Task: estimate the DFT (r2SCAN) result for Ne_i in MgZr2N3 (space group Pnma, orthorhombic).
Answer: binding energy (BE) of one additional Ne atom -5.92 eV, change in cell volume induced by one extra neon atom 12.9 Å3 and change in total cell magnetisation on addition of one neon atom 0.00 Bohr magnetons

Task: estimate the DFT (r2SCAN) result for Ne_i in PbZrO3 (space group Pbam, orthorhombic) (remark: with the framework broken).
Answer: binding energy (BE) of one additional Ne atom -1.85 eV

Q: What does DFT (r2SCAN) give for Ne_i in Zr7Pt10 (space group Cmce, orthorhombic)?
A: The binding energy (BE) of one additional Ne atom is -4.39 eV, the change in cell volume induced by one extra neon atom is 16.4 Å3 and the change in total cell magnetisation on addition of one neon atom is 0.00 Bohr magnetons.

Task: estimate the DFT (r2SCAN) result for Ne_i in TaRu3 (space group P-6m2, hexagonal) (remark: with the framework broken).
Answer: binding energy (BE) of one additional Ne atom -7.15 eV

Task: estimate the DFT (r2SCAN) result for interstitial Ne in RbPrB12 (space group Fm-3m) (remark: 4f moments left out).
Answer: binding energy (BE) of one additional Ne atom -3.46 eV, change in cell volume induced by one extra neon atom 11.0 Å3 and change in total cell magnetisation on addition of one neon atom 0.00 Bohr magnetons

Task: estimate the DFT (r2SCAN) result for Ne_i in Ni6SiB2 (space group Immm, orthorhombic).
Answer: binding energy (BE) of one additional Ne atom -6.26 eV, change in cell volume induced by one extra neon atom 15.9 Å3 and change in total cell magnetisation on addition of one neon atom 0.00 Bohr magnetons

Q: What does DFT (r2SCAN) give for interstitial Ne in MnP-type PdGe (space group Pnma) (remark: with the framework broken)?
A: The binding energy (BE) of one additional Ne atom is -4.32 eV.

Task: estimate the DFT (r2SCAN) result for Ne_i in Ni3B (space group Pnma, orthorhombic).
Answer: binding energy (BE) of one additional Ne atom -6.91 eV, change in cell volume induced by one extra neon atom 15.9 Å3 and change in total cell magnetisation on addition of one neon atom 0.00 Bohr magnetons

Task: estimate the DFT (r2SCAN) result for Ne_i in Sc3GaN (space group Pm-3m, cubic).
Answer: binding energy (BE) of one additional Ne atom -4.05 eV, change in cell volume induced by one extra neon atom 11.3 Å3 and change in total cell magnetisation on addition of one neon atom 0.00 Bohr magnetons

Task: estimate the DFT (r2SCAN) result for Ne_i in B1 CrN (remark: with the framework broken).
Answer: binding energy (BE) of one additional Ne atom -9.66 eV

Task: estimate the DFT (r2SCAN) result for Ne_i in YGe64 (space group P-43m, cubic).
Answer: binding energy (BE) of one additional Ne atom -1.50 eV, change in cell volume induced by one extra neon atom 12.2 Å3 and change in total cell magnetisation on addition of one neon atom 0.00 Bohr magnetons

Task: estimate the DFT (r2SCAN) result for Ne_i in Fe7Ni2 (space group P-3m1, trigonal) (remark: with the framework broken).
Answer: binding energy (BE) of one additional Ne atom -7.88 eV

Q: What does r2SCAN+rVV10 give for Ne_i in Ba2Zn2P3 (space group C2/m, monoclinic)?
A: The binding energy (BE) of one additional Ne atom is -0.83 eV, the change in cell volume induced by one extra neon atom is 12.1 Å3 and the change in total cell magnetisation on addition of one neon atom is 0.00 Bohr magnetons.

Q: What does DFT (r2SCAN) give for Ne_i in Gd3Y5O12 (space group P1, triclinic)?
A: The binding energy (BE) of one additional Ne atom is -1.28 eV, the change in cell volume induced by one extra neon atom is 5.5 Å3 and the change in total cell magnetisation on addition of one neon atom is 0.00 Bohr magnetons.

Q: What does DFT (r2SCAN) give for Ne_i in Hf5Ge4 (space group Pnma, orthorhombic)?
A: The binding energy (BE) of one additional Ne atom is -4.55 eV, the change in cell volume induced by one extra neon atom is 15.8 Å3 and the change in total cell magnetisation on addition of one neon atom is 0.00 Bohr magnetons.

Task: estimate the DFT (r2SCAN) result for Ne_i in Mo5C2 (space group C2/c, monoclinic).
Answer: binding energy (BE) of one additional Ne atom -6.36 eV, change in cell volume induced by one extra neon atom 12.1 Å3 and change in total cell magnetisation on addition of one neon atom 0.00 Bohr magnetons

Task: estimate the DFT (r2SCAN) result for Ne_i in Ta11V4 (space group P4_2/mnm, tetragonal) (remark: with a doubt in its output).
Answer: binding energy (BE) of one additional Ne atom -6.59 eV

Q: What does DFT (r2SCAN) give for Ne_i in Sc2ZrN3 (space group Immm, orthorhombic)?
A: The binding energy (BE) of one additional Ne atom is -6.79 eV, the change in cell volume induced by one extra neon atom is 13.6 Å3 and the change in total cell magnetisation on addition of one neon atom is 0.00 Bohr magnetons.

Q: What does DFT (r2SCAN) give for Ne_i in Fe7Pt6 (space group R-3m, rhombohedral) (remark: sensitive to the k-mesh)?
A: The binding energy (BE) of one additional Ne atom is -6.11 eV.

Q: What does DFT (r2SCAN) give for Ne_i in Ta3AlC2 MAX phase?
A: The binding energy (BE) of one additional Ne atom is -5.67 eV, the change in cell volume induced by one extra neon atom is 12.4 Å3 and the change in total cell magnetisation on addition of one neon atom is 0.00 Bohr magnetons.

Q: What does DFT (r2SCAN) give for interstitial Ne in monoclinic Nb6C5 (space group C2/m)?
A: The binding energy (BE) of one additional Ne atom is -4.58 eV, the change in cell volume induced by one extra neon atom is 11.7 Å3 and the change in total cell magnetisation on addition of one neon atom is 0.00 Bohr magnetons.

Q: What does r2SCAN+rVV10 give for interstitial Ne in Hg3ZnSe4 (space group I-42m)?
A: The binding energy (BE) of one additional Ne atom is -0.71 eV, the change in cell volume induced by one extra neon atom is 8.6 Å3 and the change in total cell magnetisation on addition of one neon atom is 0.00 Bohr magnetons.

Q: What does DFT (r2SCAN) give for Ne_i in YTa3N6 (space group P2_1/m, monoclinic) (remark: with the framework broken)?
A: The binding energy (BE) of one additional Ne atom is -4.52 eV.

Q: What does r2SCAN+rVV10 give for Ne_i in BiIn2Te3 (space group Immm, orthorhombic)?
A: The binding energy (BE) of one additional Ne atom is -1.35 eV, the change in cell volume induced by one extra neon atom is 24.3 Å3 and the change in total cell magnetisation on addition of one neon atom is 0.00 Bohr magnetons.

Task: estimate the DFT (r2SCAN) result for Ne_i in Zr2InN MAX phase.
Answer: binding energy (BE) of one additional Ne atom -4.03 eV, change in cell volume induced by one extra neon atom 13.7 Å3 and change in total cell magnetisation on addition of one neon atom 0.00 Bohr magnetons

Q: What does r2SCAN+rVV10 give for interstitial Ne in Mg2TeSe (space group R3m)?
A: The binding energy (BE) of one additional Ne atom is -0.54 eV, the change in cell volume induced by one extra neon atom is 8.3 Å3 and the change in total cell magnetisation on addition of one neon atom is 0.00 Bohr magnetons.

Task: estimate the DFT (r2SCAN) result for interstitial Ne in Co9Ge4B2 (space group I-42m) (remark: with the framework broken).
Answer: binding energy (BE) of one additional Ne atom -5.20 eV

Task: estimate the r2SCAN+rVV10 result for Ne_i in Y3As2Te (space group P-3m1, trigonal).
Answer: binding energy (BE) of one additional Ne atom -2.61 eV, change in cell volume induced by one extra neon atom 15.6 Å3 and change in total cell magnetisation on addition of one neon atom 0.00 Bohr magnetons

Q: What does DFT (r2SCAN) give for Ne_i in L12 Ni3Ge (space group Pm-3m, cubic) (remark: with the framework broken)?
A: The binding energy (BE) of one additional Ne atom is -8.04 eV.